According to r²SCAN, an O atom (bonded to 4 In; 3.47 Å from the defect) at an O vacancy holding one H (charge +1; as H on metal; the missing O was bonded to 2 In and 1 Ga; nearest metals In at 1.9 Å, In at 2.1 Å, Ga at 2.6 Å, Ga at 3.1 Å and Ga at 3.3 Å) in amorphous oxide of In and Ga in the atomic ratio 2:1 (remark: not checked against measurements; a learned potential made the glass; without the cell's charged background, about 0.2 eV higher per unit of positive charge; with the core hole its sign may differ) has an initial-state chemical shift of the O 1s binding energy from its mean in the defect-free film of 0.02 eV and an O 1s BE shift (initial state only, same atom, defective minus pristine) of -0.02 eV.

At the r²SCAN level, an O atom (bonded to 2 In and 2 Ga; 3.61 Å from the defect) at an O vacancy holding one H (charge -1; as H on metal; the missing O was bonded to 3 In and 1 Ga; nearest metals In at 1.6 Å, In at 1.8 Å, In at 2.2 Å, Zn at 3.5 Å and Ga at 3.6 Å) in amorphous InGaZnO$_{4}$ (a-InGaZnO$_{4}$) (remark: not checked against measurements; a learned potential made the glass; metals trap two of the electrons, and in HSE06 such forms are almost never as stable as charge +1; without the cell's charged background, about 0.2 eV higher per unit of positive charge; with the core hole its sign may differ) shows an initial-state chemical shift of the O 1s binding energy from its mean in the defect-free film of -0.07 eV and an O 1s BE shift (initial state only, same atom, defective minus pristine) of -0.26 eV.

According to r²SCAN, an O atom (bonded to 3 Ga; 2.84 Å from the defect) at interstitial H (charge -1; as H on metal; nearest metals Ga at 1.6 Å, Zn at 2.4 Å, Ga at 3.0 Å, Ga at 3.2 Å and Zn at 3.3 Å) in amorphous oxide of Ga and Zn in the atomic ratio 1:1 (remark: not checked against measurements; a learned potential made the glass; usually not the lowest form at this charge; without the cell's charged background, about 0.2 eV higher per unit of positive charge; with the core hole its sign may differ) has an initial-state chemical shift of the O 1s binding energy from its mean in the defect-free film of -0.28 eV and an O 1s BE shift (initial state only, same atom, defective minus pristine) of -0.16 eV.

At the r²SCAN level, an O atom (bonded to 3 In and 1 Ga; 2.43 Å from the defect) at an O vacancy (charge +2; the missing O was bonded to 2 In, 1 Ga and 1 Zn; nearest metals Zn at 2.2 Å, Ga at 2.4 Å, In at 2.4 Å, In at 2.6 Å and Zn at 3.5 Å) in amorphous mixed oxide of indium, gallium and zinc in the atomic proportions 2:1:1 (remark: not checked against measurements; a learned potential made the glass; without the cell's charged background, about 0.2 eV higher per unit of positive charge; with the core hole its sign may differ) shows an initial-state chemical shift of the O 1s binding energy from its mean in the defect-free film of 0.78 eV and an O 1s BE shift (initial state only, same atom, defective minus pristine) of 0.40 eV.

At the r²SCAN level, an O atom (of a hydroxyl; neighbours In at 2.24 Å (which has 6 O), In at 2.27 Å (6 O), In at 2.33 Å (6 O); H at 1.007 Å; 1.01 Å from the defect) at interstitial H (charge +1; as a hydroxyl; nearest metals Zn at 2.2 Å, In at 2.5 Å, In at 2.5 Å, Zn at 2.7 Å and In at 2.8 Å) in amorphous oxide of In and Zn in the atomic ratio 5:1 (remark: not checked against measurements; a learned potential made the glass; without the cell's charged background, about 0.2 eV higher per unit of positive charge; with the core hole its sign may differ) shows an initial-state chemical shift of the O 1s binding energy from its mean in the defect-free film of 0.61 eV and an O 1s BE shift (initial state only, same atom, defective minus pristine) of 0.98 eV.

At the r²SCAN level, an O atom (bonded to 1 In and 2 Ga; 3.55 Å from the defect) at an O vacancy holding two H (charge +2; as one H on metal and a hydroxyl; the missing O was bonded to 4 Ga; nearest metals Ga at 1.8 Å, Ga at 2.0 Å, Ga at 2.2 Å, Ga at 2.2 Å and Ga at 3.3 Å) in amorphous oxide of In and Ga in the atomic ratio 1:2 (remark: not checked against measurements; a learned potential made the glass; without the cell's charged background, about 0.2 eV higher per unit of positive charge; with the core hole its sign may differ) shows an initial-state chemical shift of the O 1s binding energy from its mean in the defect-free film of 0.62 eV and an O 1s BE shift (initial state only, same atom, defective minus pristine) of 0.47 eV.

At the r²SCAN level, an O atom (bonded to 2 Ga and 1 Zn; 2.80 Å from the defect) at an O vacancy holding one H (charge -1; as H on metal; the missing O was bonded to 1 In and 2 Ga; nearest metals Ga at 1.8 Å, Ga at 2.0 Å, Ga at 2.8 Å, In at 3.0 Å and Zn at 3.3 Å) in amorphous In-Ga-Zn oxide (In:Ga:Zn = 1:3:2) (remark: not checked against measurements; a learned potential made the glass; metals trap two of the electrons, and in HSE06 such forms are almost never as stable as charge +1; includes a lasting rearrangement of the glass; without the cell's charged background, about 0.2 eV higher per unit of positive charge; with the core hole its sign may differ) shows an initial-state chemical shift of the O 1s binding energy from its mean in the defect-free film of 0.31 eV and an O 1s BE shift (initial state only, same atom, defective minus pristine) of -0.01 eV.

At the r²SCAN level, an O atom (bonded to 3 In; 3.50 Å from the defect) at an O vacancy (charge +2; the missing O was bonded to 4 In; nearest metals In at 2.1 Å, In at 2.4 Å, In at 2.5 Å, In at 2.6 Å and Zn at 3.7 Å) in amorphous mixed oxide of indium, gallium and zinc in the atomic proportions 5:1:3 (remark: not checked against measurements; a learned potential made the glass; without the cell's charged background, about 0.2 eV higher per unit of positive charge; with the core hole its sign may differ) shows an initial-state chemical shift of the O 1s binding energy from its mean in the defect-free film of 0.19 eV and an O 1s BE shift (initial state only, same atom, defective minus pristine) of 0.24 eV.

At the r²SCAN level, an O atom (bonded to 3 In and 1 Zn; 3.01 Å from the defect) at an O vacancy holding two H (charge +2; as one H on metal and a hydroxyl; the missing O was bonded to 2 In and 1 Ga; nearest metals In at 2.1 Å, In at 2.4 Å, Ga at 2.4 Å, Ga at 3.2 Å and Zn at 3.5 Å) in amorphous In-Ga-Zn oxide (In:Ga:Zn = 3:1:2) (remark: not checked against measurements; a learned potential made the glass; without the cell's charged background, about 0.2 eV higher per unit of positive charge; with the core hole its sign may differ) shows an initial-state chemical shift of the O 1s binding energy from its mean in the defect-free film of 0.38 eV and an O 1s BE shift (initial state only, same atom, defective minus pristine) of 0.10 eV.

According to r²SCAN, an O atom (bonded to 4 In; 2.68 Å from the defect) at interstitial H (charge -1; as H on metal; nearest metals In at 1.8 Å, In at 1.9 Å, In at 3.2 Å, In at 3.3 Å and In at 3.4 Å) in amorphous In$_{2}$O$_{3}$ (a-In$_{2}$O$_{3}$) (remark: not checked against measurements; a learned potential made the glass; usually not the lowest form at this charge; includes a lasting rearrangement of the glass; without the cell's charged background, about 0.2 eV higher per unit of positive charge; with the core hole its sign may differ) has an initial-state chemical shift of the O 1s binding energy from its mean in the defect-free film of 0.05 eV and an O 1s BE shift (initial state only, same atom, defective minus pristine) of 0.04 eV.

According to r²SCAN, an O atom (bonded to 2 In and 2 Zn; 3.64 Å from the defect) at an O vacancy (charge +2; the missing O was bonded to 2 In and 1 Zn; nearest metals In at 2.1 Å, In at 2.4 Å, Zn at 2.7 Å, Ga at 3.1 Å and Zn at 3.4 Å) in amorphous In-Ga-Zn oxide (In:Ga:Zn = 2:1:2) (remark: not checked against measurements; a learned potential made the glass; without the cell's charged background, about 0.2 eV higher per unit of positive charge; with the core hole its sign may differ) has an initial-state chemical shift of the O 1s binding energy from its mean in the defect-free film of -0.19 eV and an O 1s BE shift (initial state only, same atom, defective minus pristine) of 0.08 eV.

According to r²SCAN, an O atom (bonded to 2 In and 2 Zn; 3.05 Å from the defect) at an O vacancy (charge +2; the missing O was bonded to 1 In, 1 Ga and 1 Zn; nearest metals In at 2.2 Å, Zn at 2.3 Å, Ga at 2.8 Å, Zn at 3.1 Å and Zn at 3.4 Å) in amorphous mixed oxide of indium, gallium and zinc in the atomic proportions 1:1:4 (remark: not checked against measurements; a learned potential made the glass; without the cell's charged background, about 0.2 eV higher per unit of positive charge; with the core hole its sign may differ) has an initial-state chemical shift of the O 1s binding energy from its mean in the defect-free film of 0.61 eV and an O 1s BE shift (initial state only, same atom, defective minus pristine) of 0.29 eV.